Simulation summary

* double perovskite MgLa₂TiO₆, substitutional Sc on the La site (ScLa), 1 in 8: HSE06 hybrid DFT (remark: doubtful: the cell isn't fully relaxed) calculated width of the largest electronic gap close to E_F 5.017 eV, calculated electronic gap between occupied and empty levels 5.017 eV
* Sr₂RuTlO₆ (space group C2/m), substitutional Ba on the Sr site (BaSr), 1 in 6: HISS (remark: not the ground state) calculated width of the largest electronic gap close to E_F 2.703 eV, calculated electronic gap between occupied and empty levels 2.703 eV, net magnetic moment of the simulation cell (spin only) 9 Bohr magnetons, largest atomic spin magnetic moment 1.948 Bohr magnetons